DFT-r2SCAN run on MoCoN₂ [P6₃/mmc] finished: ΔE_f = -0.35 eV per atom